First-principles data

At the DFT (r2SCAN) level, an In atom (bonded to 5 O at 2.05 to 2.17 Å) in amorphous indium-gallium oxide (1:2 In:Ga) (non-defective cell, melt-quench realization 6) (remark: such values missed their lab check, which had only other elements; a learned potential made the glass) shows an indium-115 quadrupolar coupling C_Q of -276 MHz and an EFG asymmetry parameter η of 0.82.
According to hybrid DFT (HSE06), In on Si's site near the interface of amorphous SiO2 on amorphous InGaZnO4 (model 2) (5.7 Å into the amorphous SiO2 from interface 1, at a site bonded to 4 O) (remark: one site in one model) has a total spin magnetization in charge state 0 of 1 Bohr magnetons, an In–O bond length, the shortest bond of the In atom, in charge state 0 of 1.964 Å, a partial charge of the indium atom from intrinsic atomic orbitals, charge state 0 of 1.40 e and a Hirshfeld spin on the main spin-bearing atom, O, q = 0 of 0.77 Bohr magnetons.
According to detailed balance with unit sticking on optB88-vdW//rev-vdW-DF2, Pt(CH3)2(cod) adsorbed on Pt(111) (cod: 1,5-cyclooctadiene) (remark: the same calculation in rev-vdW-DF2 missed its lab check on binding energies) has a log10 of the desorption rate constant in s⁻¹ at 200 °C of -4.1, a log10 of the desorption rate constant in s⁻¹ at 300 °C of -0.2 and a log10 of the desorption rate constant in s⁻¹ at 400 °C of 2.6.
At the DFT (r2SCAN) level, a Ga atom (bonded to 4 O at 1.78 to 1.91 Å) in amorphous gallium-zinc oxide (5:1 Ga:Zn) (non-defective cell, melt-quench realization 4) (remark: such values missed their lab check; a learned potential made the glass) shows a ⁷¹Ga C_Q of -22.4 MHz and an EFG asymmetry parameter η of 0.46.
According to hybrid DFT (HSE06), C on Al's site next to a vacancy of O in α-Al2O3 in R-3c (net spin 0 μB at charge +3 and 1 μB at charge +2, in a metastable form at charge +3) (remark: one charge is never the lowest (negative U)) has an ε(+2/+3) − E_v of 3.33 eV and an E_c − ε(+2/+3) of 4.78 eV.
At the r²SCAN+rVV10 level, RuCp2 adsorbed on α-cristobalite SiO2(101) with 4.9 OCH3 per nm² (non-dissociative adsorption, θ = 0.61 nm⁻²) (remark: not checked against measurements; distant slab atoms move, so it may depend on the cell's size) shows an E_ads (negative for stable adsorption) of -0.55 eV.
At the DFT (r2SCAN) level, a free-standing 1.24 nm thick (111) film of TiSi2 in Fddd (with a the shortest axis and c the longest, 20 atomic layers, both faces Si-terminated and cut 0.28 Å above the next Si layer, with 4.4 O atoms/nm² adsorbed in an ordered layer on the top face) (remark: this method missed its lab check on elements' work functions; partly reconstructed from the ideal cut) shows an electron work function W, mean of the top and bottom sides of 5.09 eV.
At the r²SCAN + one-dimensional multiphonon theory with HSE06 coupling level, the complex formed by Cl substituting for C and a Si vacancy in 4H-CSi (on a hexagonal C lattice site and a quasi-cubic Si lattice site, total spin moment 1 μB in the 0 charge state and 0 μB in the -1 charge state) (remark: other routes probably dominate; such values missed their lab check badly, and real capture can be far faster) shows an electron capture cross-section σ_n at 300 K via direct multiphonon emission, defect charge q = 0 before capture of 4.1e-18 cm².